DFT results

HSEsol predicts that Yb2Ni12As7 (space group No. 174) has a density of states N(E) averaged over approximately EF ± 0.4 eV of 0.414 states/eV per atom.
r²SCAN+rVV10 gives a Vac_C[0] center in TaC (space group No. 139) (under -1.6% of biaxial strain in the (001) plane, 32-atom cell) a density of states N(E) averaged over approximately EF ± 0.4 eV of 0.293 states/eV per atom.
r²SCAN gives an In_Sn center (4-fold site) in Ba2Ag4Sn3Bi (space group No. 115) (1 in 12) a density of states N(E) averaged over approximately EF ± 0.4 eV of 0.437 states/eV per atom.
HSE06+D3(BJ) predicts that a Sb_Sn center (next to 6 S) in NbSnS3Se (space group No. 156) (1 in 6) has a density of states N(E) averaged over approximately EF ± 0.4 eV of 0.342 states/eV per atom.